DFT results

Crystal & Symmetry & Functional & Result \\
\hline
tetragonal ordered Cd₀.₅Zn₀.₅Se & P-4m2 & r2SCAN and r2SCAN+rVV10 & largest Pockels coefficient 3.61 pm/V; largest n3r 59.8 pm/V; largest n3r over the permittivity along the field 6.12 pm/V \\
orthorhombic LiSi₂N₃ & Cmc2₁ & r2SCAN meta-GGA & largest Pockels coefficient 0.74 pm/V; largest n3r 6.11 pm/V; largest n3r over the permittivity along the field 0.64 pm/V \\
tetragonal Ag₂SO₄ & I-42m & r2SCAN meta-GGA & largest Pockels coefficient 3.20 pm/V; largest n3r 17.5 pm/V; largest n3r over the permittivity along the field 1.01 pm/V \\
rhombohedral ordered LiTa₀.₇₅Nb₀.₂₅O₃ & R3 & r2SCAN meta-GGA & largest Pockels coefficient 26.4 pm/V; largest n3r 270 pm/V; largest n3r over the permittivity along the field 8.56 pm/V \\
Ag2O3 & Fdd2 & r2SCAN meta-GGA & largest Pockels coefficient 4.27 pm/V; largest n3r 113 pm/V; largest n3r over the permittivity along the field 11.4 pm/V \\
monoclinic GeSiON₂ & Cm & r2SCAN meta-GGA & largest Pockels coefficient 1.40 pm/V; largest n3r 9.33 pm/V; largest n3r over the permittivity along the field 1.35 pm/V \\
Na2MgGeO4 & Pc & r2SCAN meta-GGA & largest Pockels coefficient 1.20 pm/V; largest n3r 5.03 pm/V; largest n3r over the permittivity along the field 0.85 pm/V \\
tetragonal ScGe₂TaO₈ & I-4m2 & r2SCAN meta-GGA & largest Pockels coefficient 2.29 pm/V; largest n3r 21.3 pm/V; largest n3r over the permittivity along the field 1.27 pm/V \\
LT-ZrMo₂O₈ & - & r2SCAN meta-GGA & largest Pockels coefficient 3.26 pm/V; largest n3r 20.0 pm/V; largest n3r over the permittivity along the field 1.68 pm/V \\
rhombohedral Bi₂ScInO₆ & R3 & r2SCAN meta-GGA & largest Pockels coefficient 16.1 pm/V; largest n3r 199 pm/V; largest n3r over the permittivity along the field 6.67 pm/V \\
monoclinic AsSe₂ & C2 & r2SCAN and r2SCAN+rVV10 & largest Pockels coefficient 20.4 pm/V; largest n3r 715 pm/V; largest n3r over the permittivity along the field 39.8 pm/V \\
tetragonal BiCu₂GaSe₄ & I-42m & r2SCAN and r2SCAN+rVV10 & largest Pockels coefficient 2.27 pm/V; largest n3r 76.8 pm/V; largest n3r over the permittivity along the field 4.53 pm/V \\
Ca8N4S & F-43m & r2SCAN meta-GGA & largest Pockels coefficient 3.06 pm/V; largest n3r 63.9 pm/V; largest n3r over the permittivity along the field 4.22 pm/V; refractive index 2.755 \\
wurtzite AlSb & - & r2SCAN and r2SCAN+rVV10 & largest Pockels coefficient 2.01 pm/V; largest n3r 66.3 pm/V; largest n3r over the permittivity along the field 5.66 pm/V \\
Ca2MgAsP & Cmc21 & r2SCAN meta-GGA & largest Pockels coefficient 1.14 pm/V; largest n3r 22.9 pm/V; largest n3r over the permittivity along the field 1.59 pm/V \\
MoO3 & Pc & r2SCAN and r2SCAN+rVV10 & largest Pockels coefficient 36.1 pm/V; largest n3r 453 pm/V; largest n3r over the permittivity along the field 24.0 pm/V \\